First-principles data

| formula | system | functional | remark | result |
|---|---|---|---|---|
| low-cristobalite SiO2(101) carrying 4.9 single (Q³) SiOH groups per 100 Å² | reaction Mg-O-H* + SiCl4 → Mg-O-SiCl3* + HCl (next cycle's ligand exchange; following O-H* + MgCp2 → O-Mg(C5H5)* + CpH and then O-Mg(C5H5)* + H2O → O-Mg(OH)* + CpH; the grafted Mg is bonded to two O and one OH of the surface), 1.63 nm² supercell | rev-vdW-DF2//r2SCAN+rVV10 | r2SCAN+rVV10 missed its lab check on barriers; a higher saddle may lie on the way; the starting surface has a lower form | activation energy, greatest rise from a minimum to a saddle point 0.37 eV; transition state energy ETS referenced to the non-interacting reactants -0.92 eV; barrier for the reverse step from an intermediate 0.17 eV; overall energy barrier including desorption (largest rise from any state to a subsequent one) 0.65 eV |
| Ge(100)-(2×1), OH + H on every dimer, non-alternating (all OH on the same side of the dimer row) | reaction O-H* + TiCl4 → O-TiCl3* + HCl (first ligand exchange), 1.28 nm² surface cell | RPBE//r2SCAN+rVV10 | r2SCAN+rVV10 missed its lab check on barriers | activation barrier relative to the adsorbed state 0.63 eV; relative energy of the transition state (zero = separated reactants) 0.83 eV; Eb,rev referenced to the adsorbed products 0.42 eV; overall energy barrier including desorption (largest rise from any state to a later one) 0.83 eV |